Computed values

## PdHg4 in Im-3m
r²SCAN results
ρ: 12.17 g/cc
ΔE vs. competing phases: -25 meV atom⁻¹
atomization energy per atom: 1.32 eV atom⁻¹
density of states at the Fermi level: 0.23 per eV per atom

## MnNbOF₅·4H₂O in P2₁
r2SCAN+U+rVV10 results
ρ: 2.77 g/cc
ΔE vs. competing phases: -5 meV atom⁻¹
observed: MnNbOF5(H2O)4 (orthorhombic): density = 2.91 g/cm³ (powder, X-ray density)

## ScMo₂O₆ (scandium molybdenum oxide) in P4₂/mnm, no spin
r²SCAN results
ρ: 5.45 g/cc
atomization energy per atom: 6.10 eV atom⁻¹
density of states at the Fermi level: 0.288 per eV per atom

## TiTa2O6 in C2/m
r²SCAN results
ρ: 8.19 g/cc
ΔE vs. competing phases: 30 meV atom⁻¹
atomization energy per atom: 7.19 eV atom⁻¹
density of states at the Fermi level: 0.23 per eV per atom

## CdGe₂O₅ in P-1
r2SCAN+rVV10 results
ρ: 6.32 g/cc
ΔE vs. competing phases: 9 meV atom⁻¹
atomization energy per atom: 4.73 eV atom⁻¹

## ordered MgGeAs₁.₅P₀.₅ in C2
r²SCAN results
ρ: 3.89 g/cc
ΔE vs. competing phases: 12 meV atom⁻¹
atomization energy per atom: 3.26 eV atom⁻¹

## intermetallic Nd₂LuOs₂ in Immm
r²SCAN results
ρ: 11.55 g/cc
ΔE vs. competing phases: 118 meV atom⁻¹
density of states at the Fermi level: 0.57 per eV per atom

## Al₂Ti₇O₁₅ (aluminum titanium oxide) in C2/m
r²SCAN results
ρ: 4.17 g/cc
ΔE vs. competing phases: 5 meV atom⁻¹
atomization energy per atom: 6.70 eV atom⁻¹
density of states at the Fermi level: 0.28 per eV per atom

## PbIn₂O₅ (lead indium oxide) in Cmcm
r2SCAN+rVV10 results
ρ: 7.22 g/cc
ΔE vs. competing phases: 59 meV atom⁻¹
atomization energy per atom: 4.32 eV atom⁻¹

## YPaO₄ (yttrium protactinium oxide) in I4₁/amd
r²SCAN results
ρ: 8.26 g/cc
ΔE vs. competing phases: -156 meV atom⁻¹
atomization energy per atom: 7.66 eV atom⁻¹

## Zr3WN6 in Ia-3
r²SCAN results
ρ: 7.20 g/cc
ΔE vs. competing phases: 26 meV atom⁻¹
atomization energy per atom: 6.76 eV atom⁻¹

## thallium indium diselenide (TlInSe₂) in R-3m
r2SCAN+rVV10 results
ρ: 7.42 g/cc
ΔE vs. competing phases: 16 meV atom⁻¹
atomization energy per atom: 3.25 eV atom⁻¹
observed: TlInSe2 (tetragonal, I4/mcm): density = 7.18 g/cm³ (single crystal, 293 K)

## Ti₂Ge (titanium germanide) in I4/mcm
r²SCAN results
ρ: 5.77 g/cc
ΔE vs. competing phases: 60 meV atom⁻¹
atomization energy per atom: 5.03 eV atom⁻¹
density of states at the Fermi level: 0.43 per eV per atom

## RuSi₂ (ruthenium silicide) in Cmce
r²SCAN results
ρ: 6.25 g/cc
ΔE vs. competing phases: -47 meV atom⁻¹
atomization energy per atom: 5.78 eV atom⁻¹

## intermetallic Y₃NiSn₂ in Pnma
r²SCAN results
ρ: 6.11 g/cc
ΔE vs. competing phases: 5 meV atom⁻¹
atomization energy per atom: 4.69 eV atom⁻¹
density of states at the Fermi level: 0.50 per eV per atom

## Ti4TaRe in P4/mmm
r²SCAN results
ρ: 9.21 g/cc
atomization energy per atom: 5.81 eV atom⁻¹
density of states at the Fermi level: 0.99 per eV per atom

## ferroelectric LiTaO3 in R3c
r²SCAN results
ρ: 7.45 g/cc
ΔE vs. competing phases: -38 meV atom⁻¹
atomization energy per atom: 6.53 eV atom⁻¹
observed: density = 7450 kg/m³ (single crystal, trigonal 3m)

## CuV₃O₈ (copper vanadium oxide) in P-1
r2SCAN+U results
ρ: 3.82 g/cc
ΔE vs. competing phases: 21 meV atom⁻¹

## Zn₂ZrO₄ (zinc zirconium oxide) in P4₃22
r²SCAN results
ρ: 5.74 g/cc
ΔE vs. competing phases: 92 meV atom⁻¹
atomization energy per atom: 5.30 eV atom⁻¹

## CuAu-ordered GaAlAs2 in P-4m2
r²SCAN results
ρ: 4.48 g/cc
ΔE vs. competing phases: 4 meV atom⁻¹
atomization energy per atom: 3.58 eV atom⁻¹

## intermetallic Ti₂Pd₃ in Cmcm
r²SCAN results
ρ: 8.94 g/cc
ΔE vs. competing phases: -1 meV atom⁻¹
atomization energy per atom: 4.95 eV atom⁻¹
density of states at the Fermi level: 0.67 per eV per atom

## Tl2SnS3 in Cmcm
r²SCAN results
ρ: 6.10 g/cc
ΔE vs. competing phases: 11 meV atom⁻¹
atomization energy per atom: 3.22 eV atom⁻¹
observed: Tl2SnS3 (monoclinic, C2/m): density = 6.34 g/cm³

## La₃InO₆ (lanthanum indium oxide) in Cmc2₁
r²SCAN results
ρ: 6.33 g/cc
ΔE vs. competing phases: 29 meV atom⁻¹
atomization energy per atom: 6.33 eV atom⁻¹

## SrCr10O15 in Cmce
r2SCAN+U results
ρ: 5.16 g/cc
ΔE vs. competing phases: 65 meV atom⁻¹

## Ba₂Cu₂NbF₁₂ (barium copper niobium fluoride) in P-1
r2SCAN+U results
ρ: 5.03 g/cc
ΔE vs. competing phases: 95 meV atom⁻¹

## Cu₆ZnSi (copper zinc silicide) in Fm-3m
r²SCAN results
ρ: 8.41 g/cc
ΔE vs. competing phases: 20 meV atom⁻¹
atomization energy per atom: 3.75 eV atom⁻¹
density of states at the Fermi level: 0.28 per eV per atom

## CaInF₅ (calcium indium fluoride) in C2/c
r²SCAN results
ρ: 5.03 g/cc
ΔE vs. competing phases: 11 meV atom⁻¹
atomization energy per atom: 4.68 eV atom⁻¹

## SbTeBr in Pnma
r2SCAN+rVV10 results
ρ: 5.56 g/cc
ΔE vs. competing phases: 10 meV atom⁻¹
atomization energy per atom: 2.64 eV atom⁻¹

## intermetallic Sc₂Ru in I4/mcm
r²SCAN results
ρ: 5.34 g/cc
ΔE vs. competing phases: 64 meV atom⁻¹
atomization energy per atom: 5.23 eV atom⁻¹
density of states at the Fermi level: 0.57 per eV per atom

## intermetallic YbPtIn in P-62m
r²SCAN results
ρ: 12.37 g/cc
ΔE vs. competing phases: -59 meV atom⁻¹
atomization energy per atom: 4.41 eV atom⁻¹
density of states at the Fermi level: 0.90 per eV per atom

## intermetallic Co₃Pt in Pm-3m
r²SCAN results
ρ: 12.65 g/cc
ΔE vs. competing phases: 33 meV atom⁻¹
atomization energy per atom: 5.05 eV atom⁻¹
density of states at the Fermi level: 0.61 per eV per atom

## intermetallic Ti₅TaOs₄ in P4/mmm
r²SCAN results
ρ: 12.94 g/cc
ΔE vs. competing phases: 16 meV atom⁻¹
atomization energy per atom: 7.03 eV atom⁻¹
density of states at the Fermi level: 0.45 per eV per atom